Simulation summary

CuCaBaO3 [P-1, triclinic], Pb dopant on a Ba site (PbBa), sublattice concentration 1/6 / rev-vdW-DF2 / electronic density of states near the Fermi level (within about 0.4 eV) 0.130 states/eV per atom
Al2AuBaGe [I4mm, tetragonal] / PBEsol / average volume per atom 21.8 Å³ per atom
Pt2TiScCa [I-4m2, tetragonal], (100)-oriented surface, t_film = 13.1 Å / HSE06 / theoretical VBM–CBM gap 0.00 eV
ZrYP2 [R-3m, rhombohedral] / r2SCAN+SOC / electronic density of states near the Fermi level (within about 0.2 eV) 0.374 states/eV per atom / mean Fermi speed 6.503 10⁵ m/s